| crystal | space group | case | method | remark | result |
|---|---|---|---|---|---|
| InGaZnO4 | P2/m | W on In's site, with its cations ordered, on the In site with 6 O neighbours at a mean 2.19 Å, net spin 0 μB at charge +3 and 1 μB at charge +2 | DD-r2SCAN | such values missed their lab check | ΔE_rel at q = +3, initial geometry q = +2 1.17 eV; Huang–Rhys factor in charge state +3, starting from the geometry of charge state +2 55; effective phonon energy ħΩ in charge state +3, along the +3/+2 configuration coordinate 18 meV; ΔE_rel at q = +2, initial geometry q = +3 1.26 eV; Huang–Rhys factor in charge state +2, starting from the geometry of charge state +3 65; effective phonon energy ħΩ in charge state +2, along the +3/+2 configuration coordinate 16 meV |
| quartz (SiO2) | P3221, No. 154 | C-P pair (CSi–PSi), charge state +1 | DFT (r2SCAN) | such values missed their lab check | initial-state O 1s core-level binding energy shift relative to the pristine crystal for an atom 3.1 Å from the defect center 1.43 eV; initial-state Si 2p core-level binding energy shift relative to the pristine crystal for an atom 3.2 Å from the defect center 1.42 eV; initial-state Si 2p core-level binding energy shift relative to the pristine crystal for an atom 3.5 Å from the defect center 1.51 eV; initial-state Si 2p core-level binding energy shift relative to the pristine crystal for an atom 3.6 Å from the defect center 0.95 eV; initial-state Si 2p core-level binding energy shift relative to the pristine crystal for an atom 3.9 Å from the defect center 1.47 eV; initial-state Si 2p core-level binding energy shift relative to the pristine crystal for an atom 4.0 Å from the defect center 0.96 eV |